First-principles data

gaseous AlCl2(dmp), name: dichloro(3-dimethylaminopropyl)aluminium by r2SCAN-D4//ωB97X-D3(BJ) (remark: not checked against measurements; the ion is at best metastable) -> vertical electron detachment energy of the anion 1.55 eV
gaseous Mo(NtBu)(NMe2)2, name: (tert-butylimido)bis(dimethylamido)molybdenum by B2GP-PLYP-D3(BJ)//ωB97X-D3(BJ) (remark: not checked against measurements; spin-contaminated) -> vertical electron detachment energy of the anion 0.77 eV
gaseous InMe2(dmae), name: (2-dimethylaminoethoxo)dimethylindium by B2GP-PLYP-D3(BJ)//ωB97X-D3(BJ) (remark: not checked against measurements; the ion is at best metastable) -> vertical electron detachment energy of the rearranged anion 1.51 eV
gaseous TaOBr, name: bromooxotantalum by PBE0-D3(BJ)//ωB97X-D3(BJ) (remark: not checked against measurements) -> vertical electron detachment energy of the anion 1.86 eV